DFT results

BaRh2GeP [I4mm, tetragonal], (1 0 0) facet, 4.0 Å thick layer by r2SCAN => surface energy 1.22 J/m2
TaRu5Si4 [P4/mmm, tetragonal], (1 1 0) facet, 6.2 Å thick layer by r2SCAN+D3(BJ)-ATM+SOC (remark: doubtful: it includes the strain energy of another functional's geometry) => surface energy 2.35 J/m2
CsTl2NbTe4 [I-42m, tetragonal], (1 0 0) facet, 8.2 Å thick layer by MACE-MPA-0 (machine-learned potential) => surface energy 0.10 J/m2
Li2CdSb [Fm-3m, cubic], (1 1 0) facet, 7.1 Å thick layer by PBEsol => surface energy 0.52 J/m2
NiAu8 [I4/mmm, tetragonal], (0 0 1) facet, 8.0 Å thick layer by LDA (VWN) (remark: doubtful: it includes the strain energy of another functional's geometry) => surface energy 1.51 J/m2
VMoRu [P4/nmm, tetragonal], (0 0 1) facet, 9.2 Å thick layer by HSE06 (remark: doubtful: it includes the strain energy of another functional's geometry) => surface energy 2.04 J/m2
MgZnTe2 [I-42d], (110) surface, 11.1 Å film by r2SCAN => surface energy 0.35 J/m2
LaZn2In [Pmma, orthorhombic], (0 0 1) facet, 15.3 Å thick layer by HSE06 (remark: doubtful: it includes the strain energy of another functional's geometry) => surface energy 0.65 J/m2
Ga3N2P [C2, monoclinic], (1 0 0) facet, 5.1 Å thick layer by HSE06 => surface energy 1.06 J/m2
CaIrNiP2 [I-4m2, tetragonal], (1 0 0) facet, 5.9 Å thick layer by PET-OMat-S (machine-learned potential) => surface energy 0.89 J/m2
GdCuO3 [Pnma, orthorhombic], (1 0 0) facet, 12.5 Å thick layer by PBEsol => surface energy 1.03 J/m2
AuCoO2 [R-3m, rhombohedral], (11-20) facet, 12.9 Å thick layer by HSE06 (remark: doubtful: it includes the strain energy of another functional's geometry) => surface energy 1.12 J/m2
W4Mo5 [I4/mmm, tetragonal], (1 1 0) facet, 20.0 Å thick layer by PBEsol => surface energy 3.27 J/m2
TiNb2Mo4Al [R-3m], (10-10) surface, 6.5 Å film by PBEsol => surface energy 2.79 J/m2
Sc2Ir6B [Fm-3m, cubic], (1 1 1) facet, 9.2 Å thick layer by HSE06 (remark: doubtful: it includes the strain energy of another functional's geometry) => surface energy 2.74 J/m2
MnRhTe [F-43m, cubic], (1 1 0) facet, 4.3 Å thick layer by r2SCAN (remark: doubtful: it includes the strain energy of another functional's geometry) => surface energy 0.95 J/m2
Y3Pt2Ni [P2_1/m, monoclinic], (0 1 0) facet, 8.7 Å thick layer by r2SCAN+rVV10 (remark: doubtful: it includes the strain energy of another functional's geometry) => surface energy 1.61 J/m2
Ba6Au2Al [Fmmm, orthorhombic], (1 0 0) facet, 5.7 Å thick layer by r2SCAN+SOC (remark: doubtful: it includes the strain energy of another functional's geometry) => surface energy 0.39 J/m2
Ta4PtNi [P4/mcc, tetragonal], (1 0 1) facet, 3.9 Å thick layer by HSE06 (remark: doubtful: it includes the strain energy of another functional's geometry) => surface energy 2.79 J/m2
CaAl4 [I4/mmm], (100) surface, 10.7 Å film by PBEsol => surface energy 0.89 J/m2
Nb2TiMoC4 [I-4m2, tetragonal], (1 0 0) facet, 6.6 Å thick layer by r2SCAN => surface energy 1.52 J/m2
Ta3Mo4 [R-3m], (0001) surface, 13.0 Å film by PET-MAD-S 1.6 (machine-learned potential) => surface energy 3.58 J/m2
Ba4IrCuZn2 [P-6m2], (11-20) surface, 6.6 Å film by PET-OMat-S (machine-learned potential) => surface energy 0.40 J/m2
InGa2Al2P5 [Cm, monoclinic], (0 1 0) facet, 7.8 Å thick layer by MS0 (remark: doubtful: it includes the strain energy of another functional's geometry) => surface energy 0.89 J/m2
Rb2RuCl4Br2 [I4/mmm, tetragonal], (1 0 0) facet, 10.7 Å thick layer by MACE-MPA-0 (machine-learned potential) => surface energy 0.09 J/m2
CoIn2 [Fddd, orthorhombic], (1 0 0) facet, 6.4 Å thick layer by r2SCAN => surface energy 0.73 J/m2
Au3Al2 [R-3m, rhombohedral], (10-11) facet, 10.5 Å thick layer by OFR2 (remark: doubtful: it includes the strain energy of another functional's geometry) => surface energy 1.00 J/m2
LaInO [P4/nmm, tetragonal], (1 0 0) facet, 6.1 Å thick layer by r2SCAN => surface energy 0.75 J/m2
FePdNi [I4mm], (100) surface, 3.9 Å film by PBEsol => surface energy 2.35 J/m2
RhCo [C2/m, monoclinic], (0 0 1) facet, 17.3 Å thick layer by r2SCAN (remark: doubtful: it includes the strain energy of another functional's geometry) => surface energy 2.15 J/m2
HgZn2Se3 [Cc, monoclinic], (0 1 0) facet, 18.5 Å thick layer by HSE06 => surface energy 0.26 J/m2
V2MoCr [P4/mmm, tetragonal], (1 1 0) facet, 8.4 Å thick layer by SevenNet-0 (machine-learned potential) => surface energy 2.94 J/m2